Calculated properties

Na2MnO3 (C2/m)
functional: DFT-HSE06
calculated band gap: 3.86 eV

Sr3FeO6(001) surface (P21/c)
functional: DFT-r2SCAN
specific surface energy: 0.52 J/m2

hexagonal GST-147(10-12) surface
functional: r²SCAN+rVV10
specific surface energy: 0.42 J/m2

K2BaF4 (I41/amd)
functional: DFT-r2SCAN
average volume per atom: 19.2 Å³/atom

MnGa2F6 (C2/c)
functional: derived from the RPA on the spins' coupling (on r²SCAN+U's orbitals)
remark: too small to rank the orders
RPA stabilization energy of the lowest antiferro- or ferrimagnetic order over FM: -0.1 meV per magnetic atom

Dy3Fe6Ge5 (Immm)
functional: DFT-r2SCAN
incompressibility: 105 GPa

As2Se2S(101) surface (C2/m)
functional: r²SCAN+rVV10
specific surface energy: 0.25 J/m2

Sm3Co2Ge3(010) surface (Cmcm), no spin
functional: DFT-PBEsol
specific surface energy: 0.89 J/m2

CdGaPS (R3m)
functional: DFT-r2SCAN
modulus of rigidity (G): 34 GPa
Young's modulus (Y): 89 GPa

LaNb4O6 (P4/mmm)
functional: DFT-r2SCAN
incompressibility: 217 GPa

Ba3GaGe3 (Imm2)
functional: DFT-r2SCAN
ΔHf: -0.68 eV/atom

Pb2SeS(10-14) surface (R-3m)
functional: r²SCAN+rVV10
specific surface energy: 0.38 J/m2

aluminum nitride
functional: the relaxation of a second structure type (r²SCAN)
change in DFT band gap on transformation to the rock-salt structure: 0.64 eV
change in volume ΔV/V0 upon conversion to the B1 (rock salt) phase: -20.9 %

MnCo5Ga2 (I4/mmm)
functional: DFT-r2SCAN
ρ: 8.75 g/cm³
energy relative to the most stable decomposition products: 28 meV atom⁻¹
E_coh: 4.19 eV/atom
total DOS at the Fermi energy: 0.27 per eV per atom

Cs2Ba2O3 (P21/c)
functional: DFT-HSE06
calculated smallest valence-to-conduction band separation at the same k-point: 3.14 eV

TiMnPt2 (P4/mmm)
functional: DFT-r2SCAN
maximum atomic magnetic moment μ_max: 3.65 μB
Js: 0.57 T
magnitude of the spin polarisation P at the Fermi energy: 93 %
energetic preference for ferromagnetism over the lowest-lying alternative ordering: 173 meV per magnetic atom